Computed values

HSE06 on r²SCAN geometries gives slip by [001] on (110) in SnO2 (P42/mnm) (between atomic planes 0.75 Å apart) (remark: not checked against measurements) a γ_us (normal relaxation only) of 2202 mJ/m². RPBE//rev-vdW-DF2 gives BH2OH adsorbed on Ru(0001) (remark: the same calculation in rev-vdW-DF2 missed its lab check on binding energies) a ΔG of adsorption at 200 °C and a pressure of 10 Pa, harmonic adsorbate model of -0.12 eV, a ΔG of adsorption at 300 °C and a pressure of 10 Pa, harmonic adsorbate model of 0.14 eV and a ΔG of adsorption at 400 °C and a pressure of 10 Pa, harmonic adsorbate model of 0.40 eV. DD-RSH-CAM predicts that F_{i} in zinc blende Ge0.5Si0.5 (remark: a lower state may be missing; this method missed its lab check) has a highest stable charge state of 1 e and a minimum stable charge q_min of -1 e. r2SCAN meta-GGA gives an O atom (neighbours Ga at 1.86 Å (which has 3 O), Ga at 1.93 Å (5 O), Ga at 1.95 Å (6 O); 2.8 Å from the defect) at an O vacancy holding one H (charge 0; as H on metal; the missing O was bonded to 3 Ga; nearest metals Ga at 1.7 Å, Ga at 1.8 Å, Ga at 1.9 Å, Ga at 3.3 Å and Ga at 3.3 Å) in amorphous Ga2O3 (remark: not checked against measurements; a learned potential made the glass; this form is never the stable one in HSE06) an isotropic ¹⁷O hyperfine constant a_iso of -70.0 MHz, a ¹⁷O hyperfine principal value (smallest in magnitude) of -55.0 MHz, a ¹⁷O hyperfine coupling A_yy (intermediate-magnitude principal value) of -55.0 MHz and an oxygen-17 principal hyperfine parameter A of largest magnitude of -99.0 MHz. r2SCAN meta-GGA gives an O atom (bonded to 1 Ga and 2 Zn; 3.28 Å from the defect) at an O vacancy (charge +2; the missing O was bonded to 3 Ga; nearest metals Ga at 2.2 Å, Ga at 2.2 Å, Ga at 2.8 Å, Ga at 3.3 Å and Zn at 3.4 Å) in amorphous Ga-Zn-O with Ga:Zn = 2:1 (remark: such values missed their lab check; a learned potential made the glass; includes a lasting rearrangement of the glass) an electric quadrupole coupling constant C_Q of the O-17 nucleus of -4.22 MHz and an asymmetry parameter of the nuclear quadrupole interaction of 0.68. optB88-vdW//rev-vdW-DF2 predicts that splitting of COOH* into co-products CO* and OH* on the (111) face of iridium (remark: not checked against measurements) has a Δ_rE for separately adsorbed species of -0.30 eV. r²SCAN+rVV10 predicts that a bilayer of WSSe (S-W-Se from the bottom) on MoSSe (S-Mo-Se from the bottom) sliding from AbA BcB to AbA CaC stacking (sites lettered from the bottom, anions in capitals, strained to a common lattice) (remark: not checked against measurements) has a switchable 2D sheet polarization (half the size of the change in dipole per area normal to the plane) of 0.455 pC/m, an interlayer binding energy (in AbA BcB stacking) of 21.62 meV/Å², a sliding barrier (out of AbA BcB stacking) of 16.52 meV per unit cell, a sliding barrier per area (out of AbA BcB stacking) of 1.821 meV/Å², an energy barrier for sliding out of AbA CaC stacking of 11.93 meV per unit cell and a peak interlayer shear stress (out of AbA BcB stacking) of 475 MPa. HSE06 hybrid DFT gives Ti_{Zr} in m-ZrO2 (charge +2, spin 1, about C1 symmetry, nucleus: Zr with 7 O at 2.02 to 2.33 Å, 2.33 Å from the atom with the most spin) (remark: a lower, rearranged state exists) a Voronoi atomic spin population ρ of -0.020 electrons, a s-orbital spin population in the atom's PAW sphere of -0.004 electrons, a l = 1 component of the spin population in the atom's PAW sphere of -0.001 electrons and a N_d↑ − N_d↓ in the atom's PAW sphere of -0.015 electrons.